Simulation summary

hexagonal KAs<sub>4</sub>O<sub>6</sub>F (P6mm) by DFT-HSE06 => calculated band gap 4.08 eV
tetragonal Be<sub>8</sub>BC<sub>3</sub>H (P4mm) by DFT-r2SCAN => volume 6.7 Å³/atom
needle-like strontium hafnium selenide (Pnma) by r2SCAN+rVV10 => formation energy -1.88 eV/atom
tetragonal Cs<sub>3</sub>AuC<sub>4</sub> (I4/mmm) by DFT-HSE06 => calculated least direct gap 3.23 eV, density 3.78 g/cm³, energy above competing phases 367 meV/atom